Compound & Symmetry & System & Theory & Remark & Result \\
\hline
TaNbN2 & Amm2 & (100) surface, 10.3 Å film & GGA-PBE & - & mean distance to the nearest neighbour 2.167 Å; distance between the film's outermost nuclei 8.703 Å; shortest distance between two atoms 2.043 Å \\
InGa2Al3P6 & Cm & - & HSE06@PBE & - & calculated band gap 2.24 eV \\
CoCu & P-6m2 & - & GGA-PBE & doubtful: it includes the strain energy of another functional's geometry & formation energy 0.17 eV/atom \\
rhombohedral boron nitride & - & 2D slab, 4 layers & LDA & - & mean electron effective mass 0.50 m_e \\
PtGe2 (platinum digermanide) & - & (100) slab, about 12 Å thick, with Cu for the outermost Ge & rev-vdW-DF2 & - & density of states within about 0.2 eV of the Fermi level 0.501 states/eV per atom \\
BiSbTe3 & R3m & 2D slab, 2 layers & PBE+D3(BJ) & doubtful & ionization energy 4.78 eV \\
As2Se3 (arsenic triselenide) & C2/m & neutral selenium vacancy (site 3 of 3), 30-atom cell, As-rich & PBE+D3(BJ) & - & formation energy 1.33 eV \\
YSc4N5 & C2/m & (100) surface, 14.1 Å film & revPBE & - & electron affinity 2.99 eV \\
BiBr3 & P-31m & - & PBE+D3(BJ) & - & hole mass (harmonic mean over directions) 1.263 m_e \\
YAlN2 & R3m & (11-20) surface, 6.8 Å film & LDA & - & electron affinity 2.42 eV \\
ZrMoS4 & P-6m2 & neutral S-on-Mo antisite, 54-atom cell & r²SCAN+D3(BJ) & - & density of states within about 0.4 eV of the Fermi level 0.274 states/eV per atom \\
GeSb2Te4 (GST124) & R-3m & (10-11) surface, 3.7 Å film & GGA-PBE & - & density of states within about 0.2 eV of the Fermi level 0.494 states/eV per atom \\